MoC, (11-20)-oriented film, about 7 Å thick, with Si for the outermost C | GGA-PBE | work function φ 4.95 eV